Relaxed structures from a DFT study of interstitial C at the 30° Shockley partial in Ge (Fd-3m)

They can include metastable forms and reference structures, such as a clean host or a free molecule. Learned potentials proposed many of the starting structures, and made any amorphous part.

The defect in the perfect supercell (CGe576, charge +1, net moment 1 μB), relaxed in r2SCAN:
577
Lattice="20.8635 -19.6703 0 20.8635 19.6703 0 0 0 16.0607" pbc="T T T"
Ge 16.227 -13.943 -0.001
Ge 18.545 -13.121 -0.001
Ge 11.594 -10.658 -0.001
Ge 18.544 -10.662 -0.001
Ge 13.911 -9.839 -0.001
Ge 20.862 -9.839 0
Ge 13.905 -7.38 -0.001
Ge 20.843 -7.38 0.001
Ge 27.673 -7.36 0.043
Ge 9.274 -6.556 -0.001
Ge 16.221 -6.561 0
Ge 23.154 -6.551 0.006
Ge 9.272 -4.098 0
Ge 16.222 -4.103 0
Ge 23.161 -4.093 0.003
Ge 30.072 -3.969 0.043
Ge 4.639 -3.273 -0.001
Ge 11.589 -3.279 -0.001
Ge 18.538 -3.282 0
Ge 25.473 -3.262 0.009
Ge 4.639 -0.814 -0.001
Ge 11.591 -0.82 0
Ge 18.543 -0.824 0
Ge 25.486 -0.806 0.003
Ge 39.408 -0.825 -0.002
Ge 13.911 -0.008 0
Ge 20.858 0 0.001
Ge 27.801 0.021 0.006
Ge 13.917 2.448 0.002
Ge 6.96 2.466 -0.001
Ge 20.865 2.458 0
Ge 27.813 2.475 0.002
Ge 16.235 3.267 0.001
Ge 23.181 3.283 0.001
Ge 30.136 3.278 0
Ge 37.088 3.267 -0.001
Ge 16.244 5.723 0.003
Ge 23.187 5.74 0
Ge 30.14 5.736 0
Ge 11.621 6.502 0.02
Ge 18.559 6.551 0.001
Ge 25.503 6.563 0
Ge 32.458 6.554 -0.001
Ge 18.567 9.008 0.003
Ge 25.507 9.02 0
Ge 13.984 9.784 0.039
Ge 20.88 9.835 0.001
Ge 27.824 9.837 0
Ge 20.879 12.293 0.002
Ge 27.822 12.295 0
Ge 16.291 13.106 0.02
Ge 23.192 13.118 0
Ge 23.185 15.576 0
Ge 11.684 8.943 0.077
Ge 14.01 12.233 0.076
Ge 29.923 -6.408 0.206
Ge 19.707 -16.395 2.006
Ge 19.708 -13.937 2.006
Ge 26.664 -13.928 2.006
Ge 15.07 -13.12 2.006
Ge 22.027 -13.115 2.006
Ge 15.069 -10.661 2.006
Ge 22.027 -10.657 2.005
Ge 28.979 -10.65 2.009
Ge 10.437 -9.836 2.007
Ge 17.386 -9.841 2.007
Ge 24.346 -9.832 2.005
Ge 10.432 -7.378 2.006
Ge 17.377 -7.383 2.007
Ge 24.285 -7.375 2.027
Ge 31.308 -7.385 2.006
Ge 12.747 -6.559 2.006
Ge 19.691 -6.56 2.01
Ge 33.627 -6.558 2.004
Ge 5.797 -4.095 2.007
Ge 12.746 -4.1 2.007
Ge 19.693 -4.102 2.008
Ge 26.624 -4.075 2.023
Ge 33.61 -4.102 2.009
Ge 8.114 -3.275 2.007
Ge 15.064 -3.283 2.007
Ge 22.007 -3.275 2.011
Ge 35.931 -3.286 2.006
Ge 1.16 -0.818 2.006
Ge 8.114 -0.816 2.007
Ge 15.067 -0.826 2.008
Ge 22.015 -0.817 2.009
Ge 28.956 -0.77 2.027
Ge 35.93 -0.827 2.006
Ge 3.478 0.003 2.006
Ge 10.431 0.003 2.006
Ge 17.384 -0.006 2.007
Ge 24.33 0.009 2.011
Ge 31.293 -0.009 2.006
Ge 38.249 -0.005 2.006
Ge 3.48 2.462 2.006
Ge 10.435 2.463 2.006
Ge 17.392 2.451 2.009
Ge 24.339 2.466 2.008
Ge 31.297 2.453 2.005
Ge 38.251 2.453 2.006
Ge 5.799 3.283 2.006
Ge 12.761 3.256 2.017
Ge 19.707 3.276 2.008
Ge 26.655 3.289 2.01
Ge 33.615 3.271 2.006
Ge 12.777 5.707 2.029
Ge 19.715 5.733 2.009
Ge 26.662 5.745 2.008
Ge 33.616 5.731 2.006
Ge 15.094 6.527 2.021
Ge 8.12 6.561 2.006
Ge 22.03 6.559 2.008
Ge 28.982 6.557 2.007
Ge 15.124 8.978 2.042
Ge 22.035 9.017 2.009
Ge 28.983 9.016 2.007
Ge 10.437 9.824 2.004
Ge 17.426 9.823 2.021
Ge 24.35 9.841 2.007
Ge 17.425 12.28 2.029
Ge 24.348 12.298 2.008
Ge 19.731 13.113 2.017
Ge 26.665 13.117 2.007
Ge 19.704 15.57 2.006
Ge 22.022 16.394 2.006
Ge 26.58 -6.532 2.062
Ge 28.927 -3.215 2.062
Ge 20.865 -17.213 4.015
Ge 23.184 -16.392 4.015
Ge 16.23 -13.938 4.014
Ge 23.184 -13.934 4.015
Ge 18.548 -13.118 4.014
Ge 25.503 -13.112 4.014
Ge 11.594 -10.659 4.015
Ge 18.546 -10.661 4.014
Ge 25.5 -10.654 4.016
Ge 13.911 -9.839 4.015
Ge 20.864 -9.838 4.014
Ge 27.818 -9.832 4.017
Ge 13.903 -7.381 4.014
Ge 20.839 -7.381 4.022
Ge 27.808 -7.374 4.019
Ge 9.276 -6.556 4.014
Ge 16.217 -6.563 4.013
Ge 23.146 -6.551 4.033
Ge 30.131 -6.553 4.012
Ge 9.271 -4.097 4.015
Ge 16.22 -4.105 4.014
Ge 23.16 -4.093 4.021
Ge 30.13 -4.091 4.019
Ge 37.092 -4.103 4.015
Ge 4.637 -3.275 4.014
Ge 11.588 -3.278 4.014
Ge 18.535 -3.283 4.014
Ge 25.473 -3.261 4.028
Ge 32.451 -3.28 4.018
Ge 4.637 -0.817 4.015
Ge 11.589 -0.819 4.014
Ge 18.542 -0.826 4.014
Ge 25.486 -0.804 4.021
Ge 32.453 -0.822 4.016
Ge 39.409 -0.822 4.015
Ge 0.001 -0.001 4.015
Ge 6.955 0.003 4.014
Ge 13.911 -0.011 4.019
Ge 20.856 0.001 4.014
Ge 27.799 0.028 4.033
Ge 34.773 -0.005 4.015
Ge 13.918 2.444 4.023
Ge 6.957 2.462 4.014
Ge 20.866 2.458 4.014
Ge 27.812 2.481 4.023
Ge 34.774 2.454 4.014
Ge 9.275 3.28 4.015
Ge 16.236 3.262 4.021
Ge 23.18 3.285 4.014
Ge 30.138 3.277 4.014
Ge 37.093 3.274 4.014
Ge 9.278 5.739 4.015
Ge 16.248 5.717 4.026
Ge 23.189 5.741 4.014
Ge 30.141 5.736 4.014
Ge 18.561 6.548 4.02
Ge 11.598 6.553 4.015
Ge 25.504 6.566 4.013
Ge 32.459 6.553 4.014
Ge 11.604 9.014 4.016
Ge 18.574 9.006 4.027
Ge 25.509 9.022 4.013
Ge 13.926 9.824 4.015
Ge 20.885 9.835 4.021
Ge 27.827 9.837 4.014
Ge 13.916 12.283 4.017
Ge 20.883 12.293 4.023
Ge 27.824 12.295 4.014
Ge 16.235 13.109 4.015
Ge 23.195 13.117 4.019
Ge 23.183 15.575 4.015
Ge 18.546 16.39 4.015
Ge 19.706 -16.394 6.023
Ge 19.707 -13.936 6.022
Ge 26.662 -13.932 6.023
Ge 15.071 -13.118 6.022
Ge 22.025 -13.115 6.023
Ge 15.07 -10.66 6.022
Ge 22.022 -10.657 6.022
Ge 28.983 -10.653 6.023
Ge 10.437 -9.837 6.022
Ge 17.387 -9.841 6.023
Ge 24.339 -9.834 6.023
Ge 10.432 -7.378 6.022
Ge 17.369 -7.383 6.022
Ge 24.33 -7.376 6.023
Ge 31.294 -7.376 6.023
Ge 12.747 -6.559 6.022
Ge 19.678 -6.559 6.022
Ge 33.616 -6.562 6.023
Ge 26.648 -6.549 6.023
Ge 5.796 -4.095 6.023
Ge 12.745 -4.1 6.023
Ge 19.688 -4.101 6.023
Ge 26.646 -4.09 6.023
Ge 33.614 -4.104 6.023
Ge 8.113 -3.276 6.022
Ge 15.064 -3.288 6.023
Ge 22 -3.272 6.023
Ge 28.965 -3.273 6.023
Ge 35.932 -3.282 6.023
Ge 1.16 -0.819 6.023
Ge 8.114 -0.817 6.023
Ge 15.07 -0.833 6.023
Ge 22.011 -0.815 6.023
Ge 28.972 -0.811 6.023
Ge 35.932 -0.824 6.023
Ge 3.478 0.001 6.023
Ge 10.432 0.001 6.022
Ge 17.386 -0.012 6.023
Ge 24.325 0.015 6.023
Ge 31.293 0 6.023
Ge 38.251 -0.003 6.023
Ge 17.397 2.442 6.023
Ge 3.479 2.46 6.022
Ge 10.434 2.46 6.022
Ge 24.337 2.471 6.023
Ge 31.297 2.458 6.023
Ge 38.252 2.455 6.023
Ge 5.797 3.28 6.023
Ge 12.754 3.274 6.023
Ge 19.71 3.273 6.023
Ge 26.651 3.301 6.023
Ge 33.616 3.274 6.023
Ge 12.759 5.734 6.023
Ge 19.721 5.729 6.023
Ge 33.617 5.733 6.023
Ge 26.66 5.754 6.023
Ge 15.079 6.548 6.023
Ge 8.117 6.559 6.023
Ge 22.034 6.557 6.023
Ge 28.983 6.557 6.023
Ge 15.083 9.007 6.023
Ge 22.045 9.014 6.023
Ge 28.984 9.015 6.023
Ge 10.438 9.835 6.023
Ge 17.401 9.83 6.023
Ge 24.357 9.84 6.023
Ge 17.393 12.288 6.023
Ge 24.355 12.297 6.023
Ge 19.712 13.113 6.023
Ge 26.669 13.117 6.022
Ge 19.706 15.571 6.023
Ge 22.024 16.393 6.023
Ge 20.865 -17.213 8.031
Ge 23.184 -16.392 8.03
Ge 16.23 -13.938 8.031
Ge 23.184 -13.934 8.031
Ge 18.548 -13.118 8.031
Ge 25.503 -13.112 8.031
Ge 11.594 -10.659 8.03
Ge 18.547 -10.661 8.031
Ge 25.5 -10.654 8.03
Ge 13.911 -9.839 8.03
Ge 20.864 -9.838 8.031
Ge 27.818 -9.832 8.028
Ge 13.903 -7.381 8.031
Ge 20.839 -7.381 8.023
Ge 27.809 -7.374 8.027
Ge 9.276 -6.556 8.031
Ge 16.218 -6.563 8.032
Ge 23.146 -6.551 8.012
Ge 30.131 -6.554 8.034
Ge 9.271 -4.097 8.03
Ge 16.22 -4.105 8.031
Ge 23.16 -4.093 8.024
Ge 30.13 -4.091 8.027
Ge 37.092 -4.103 8.03
Ge 4.637 -3.275 8.031
Ge 11.588 -3.278 8.031
Ge 18.535 -3.283 8.031
Ge 25.472 -3.261 8.017
Ge 32.451 -3.28 8.028
Ge 4.637 -0.817 8.031
Ge 11.589 -0.819 8.031
Ge 18.542 -0.826 8.032
Ge 25.486 -0.804 8.024
Ge 32.454 -0.822 8.03
Ge 39.409 -0.822 8.031
Ge 0.001 -0.001 8.031
Ge 6.955 0.003 8.031
Ge 13.911 -0.012 8.027
Ge 20.856 0.001 8.031
Ge 27.799 0.029 8.013
Ge 34.773 -0.005 8.031
Ge 13.918 2.444 8.022
Ge 6.957 2.462 8.031
Ge 20.866 2.458 8.031
Ge 27.812 2.481 8.023
Ge 34.774 2.454 8.031
Ge 9.275 3.28 8.031
Ge 16.236 3.262 8.025
Ge 23.18 3.285 8.031
Ge 30.138 3.277 8.031
Ge 37.093 3.274 8.031
Ge 9.278 5.739 8.03
Ge 16.248 5.717 8.019
Ge 23.189 5.741 8.031
Ge 30.141 5.735 8.031
Ge 18.561 6.548 8.025
Ge 11.598 6.553 8.03
Ge 25.504 6.566 8.032
Ge 32.459 6.553 8.031
Ge 11.604 9.015 8.03
Ge 18.574 9.006 8.019
Ge 25.509 9.022 8.032
Ge 13.926 9.824 8.031
Ge 20.885 9.835 8.025
Ge 27.827 9.837 8.031
Ge 13.915 12.283 8.03
Ge 20.883 12.293 8.023
Ge 27.824 12.295 8.031
Ge 16.234 13.109 8.03
Ge 23.195 13.117 8.027
Ge 23.183 15.575 8.031
Ge 18.546 16.39 8.031
Ge 19.707 -16.395 10.039
Ge 19.708 -13.937 10.039
Ge 26.664 -13.928 10.039
Ge 15.07 -13.12 10.039
Ge 22.027 -13.115 10.04
Ge 15.069 -10.661 10.038
Ge 22.027 -10.657 10.041
Ge 28.979 -10.65 10.036
Ge 10.437 -9.836 10.038
Ge 17.386 -9.841 10.038
Ge 24.346 -9.832 10.04
Ge 10.432 -7.378 10.039
Ge 17.377 -7.383 10.037
Ge 24.285 -7.375 10.018
Ge 31.307 -7.385 10.042
Ge 12.747 -6.559 10.038
Ge 19.691 -6.56 10.035
Ge 33.626 -6.558 10.043
Ge 26.58 -6.532 9.983
Ge 5.797 -4.095 10.038
Ge 12.746 -4.1 10.038
Ge 19.693 -4.102 10.037
Ge 26.624 -4.075 10.022
Ge 33.611 -4.102 10.037
Ge 8.114 -3.275 10.038
Ge 15.064 -3.284 10.038
Ge 22.007 -3.275 10.034
Ge 35.931 -3.286 10.04
Ge 28.926 -3.215 9.984
Ge 1.16 -0.818 10.039
Ge 8.114 -0.816 10.039
Ge 15.068 -0.826 10.037
Ge 22.015 -0.817 10.037
Ge 28.956 -0.77 10.019
Ge 35.93 -0.827 10.04
Ge 3.478 0.003 10.039
Ge 10.431 0.003 10.04
Ge 17.385 -0.006 10.038
Ge 24.33 0.009 10.034
Ge 31.293 -0.009 10.04
Ge 38.249 -0.005 10.039
Ge 3.48 2.462 10.039
Ge 10.435 2.463 10.039
Ge 17.392 2.451 10.036
Ge 24.339 2.466 10.037
Ge 31.297 2.452 10.041
Ge 38.251 2.453 10.039
Ge 5.799 3.283 10.039
Ge 12.762 3.256 10.029
Ge 19.707 3.276 10.037
Ge 26.655 3.289 10.035
Ge 33.615 3.271 10.04
Ge 12.778 5.707 10.016
Ge 19.715 5.733 10.036
Ge 26.662 5.745 10.038
Ge 33.616 5.731 10.039
Ge 15.094 6.527 10.024
Ge 8.12 6.56 10.039
Ge 22.03 6.559 10.037
Ge 28.982 6.557 10.038
Ge 15.124 8.978 10.004
Ge 22.035 9.016 10.037
Ge 28.983 9.015 10.039
Ge 10.437 9.824 10.042
Ge 17.425 9.823 10.024
Ge 24.35 9.841 10.038
Ge 17.425 12.28 10.016
Ge 24.348 12.298 10.037
Ge 19.732 13.113 10.029
Ge 26.665 13.117 10.038
Ge 19.704 15.57 10.039
Ge 22.022 16.394 10.04
Ge 29.923 -6.408 11.841
Ge 20.867 -17.212 12.047
Ge 23.187 -16.387 12.047
Ge 16.227 -13.943 12.046
Ge 23.191 -13.928 12.048
Ge 18.545 -13.121 12.046
Ge 25.512 -13.101 12.049
Ge 11.594 -10.658 12.046
Ge 18.544 -10.662 12.046
Ge 13.911 -9.839 12.046
Ge 20.862 -9.839 12.045
Ge 27.843 -9.81 12.05
Ge 13.905 -7.38 12.045
Ge 20.844 -7.381 12.044
Ge 27.672 -7.36 12.001
Ge 9.274 -6.556 12.046
Ge 16.221 -6.561 12.045
Ge 23.154 -6.551 12.039
Ge 9.272 -4.098 12.046
Ge 16.222 -4.103 12.045
Ge 23.161 -4.094 12.043
Ge 37.085 -4.111 12.048
Ge 30.072 -3.969 12.002
Ge 4.639 -3.274 12.046
Ge 11.589 -3.279 12.045
Ge 18.538 -3.282 12.045
Ge 25.473 -3.262 12.037
Ge 4.639 -0.814 12.046
Ge 11.591 -0.82 12.045
Ge 18.543 -0.824 12.045
Ge 25.486 -0.806 12.043
Ge 39.408 -0.825 12.047
Ge 0.001 0.001 12.047
Ge 6.957 0.006 12.047
Ge 13.911 -0.008 12.045
Ge 20.858 0.001 12.045
Ge 27.801 0.021 12.04
Ge 34.765 -0.018 12.048
Ge 13.917 2.448 12.043
Ge 34.77 2.445 12.048
Ge 6.96 2.466 12.046
Ge 20.865 2.458 12.045
Ge 27.813 2.475 12.044
Ge 16.235 3.267 12.045
Ge 23.181 3.283 12.045
Ge 30.136 3.277 12.046
Ge 37.088 3.267 12.046
Ge 9.285 5.75 12.048
Ge 16.244 5.723 12.043
Ge 23.187 5.74 12.045
Ge 30.14 5.736 12.046
Ge 11.621 6.501 12.025
Ge 18.559 6.551 12.044
Ge 25.503 6.563 12.045
Ge 32.458 6.553 12.046
Ge 11.683 8.942 11.969
Ge 18.567 9.008 12.043
Ge 25.507 9.02 12.045
Ge 13.984 9.784 12.006
Ge 20.88 9.835 12.045
Ge 27.824 9.837 12.045
Ge 14.011 12.234 11.97
Ge 20.878 12.293 12.043
Ge 27.822 12.295 12.045
Ge 16.292 13.106 12.025
Ge 23.192 13.118 12.045
Ge 23.185 15.576 12.046
Ge 25.517 -10.643 12.053
Ge 32.439 -3.312 12.05
Ge 32.448 -0.842 12.054
Ge 9.276 3.287 12.05
Ge 18.542 16.389 12.05
Ge 19.695 -16.408 14.053
Ge 19.701 -13.946 14.053
Ge 26.709 -13.876 14.053
Ge 15.07 -13.119 14.053
Ge 22.021 -13.12 14.053
Ge 15.069 -10.66 14.053
Ge 22.02 -10.66 14.053
Ge 29.124 -10.5 14.053
Ge 10.436 -9.836 14.053
Ge 17.386 -9.84 14.053
Ge 24.338 -9.832 14.053
C 32.182 -8.003 14.052
Ge 10.432 -7.378 14.053
Ge 17.377 -7.382 14.053
Ge 24.297 -7.374 14.053
Ge 30.665 -6.934 14.054
Ge 33.749 -6.846 14.053
Ge 12.748 -6.559 14.053
Ge 19.691 -6.559 14.053
Ge 26.6 -6.527 14.053
Ge 33.517 -4.288 14.054
Ge 5.797 -4.096 14.053
Ge 12.747 -4.1 14.053
Ge 19.694 -4.101 14.053
Ge 26.619 -4.073 14.053
Ge 35.857 -3.372 14.053
Ge 8.114 -3.276 14.053
Ge 15.065 -3.284 14.053
Ge 22.008 -3.275 14.053
Ge 28.927 -3.236 14.053
Ge 35.896 -0.886 14.053
Ge 1.168 -0.809 14.053
Ge 8.115 -0.818 14.053
Ge 15.069 -0.826 14.053
Ge 22.015 -0.817 14.053
Ge 28.957 -0.783 14.053
Ge 3.489 0.017 14.053
Ge 10.433 0 14.053
Ge 17.386 -0.007 14.053
Ge 24.33 0.009 14.053
Ge 31.289 -0.004 14.053
Ge 38.224 -0.038 14.053
Ge 38.236 2.43 14.053
Ge 3.498 2.483 14.053
Ge 10.437 2.459 14.053
Ge 17.392 2.451 14.053
Ge 24.338 2.466 14.053
Ge 31.295 2.456 14.053
Ge 5.823 3.318 14.053
Ge 12.76 3.263 14.053
Ge 19.708 3.276 14.053
Ge 26.654 3.289 14.053
Ge 33.614 3.272 14.053
Ge 12.773 5.718 14.053
Ge 19.715 5.733 14.053
Ge 26.661 5.745 14.053
Ge 33.615 5.732 14.053
Ge 15.089 6.538 14.053
Ge 22.03 6.558 14.053
Ge 28.981 6.557 14.053
Ge 8.177 6.66 14.053
Ge 15.103 8.994 14.053
Ge 22.035 9.016 14.053
Ge 28.982 9.016 14.053
Ge 10.751 9.804 14.053
Ge 17.414 9.826 14.053
Ge 24.35 9.839 14.053
Ge 17.416 12.284 14.053
Ge 24.349 12.297 14.053
Ge 19.726 13.115 14.053
Ge 26.664 13.116 14.053
Ge 19.711 15.573 14.053
Ge 22.029 16.4 14.053
Ge 20.867 -17.212 16.059
Ge 23.187 -16.387 16.059
Ge 23.191 -13.929 16.058
Ge 25.512 -13.102 16.057
Ge 25.517 -10.643 16.053
Ge 27.843 -9.81 16.056
Ge 37.086 -4.111 16.058
Ge 32.439 -3.312 16.057
Ge 32.448 -0.842 16.053
Ge 0.001 0.001 16.059
Ge 6.957 0.006 16.059
Ge 34.765 -0.019 16.058
Ge 34.771 2.445 16.058
Ge 9.276 3.287 16.056
Ge 9.284 5.75 16.058
Ge 18.542 16.389 16.056
